Computed values

Within r2SCAN, a Ga vacancy near the Al2O3/Ga-terminated GaAs(001) interface (9.0 Å into the GaAs from interface 2, the lower cation-terminated (001) face of GaAs against Al2O3, at a site bonded to 4 As) (remark: one site in one model; one charge is only metastable; the defect moves or rebonds away from this site; not converged with the cell's size; the same calculation in HSE06 missed its lab check) is found to have a (0/-1) charge transition level above the VBM of GaAs of -0.33 eV.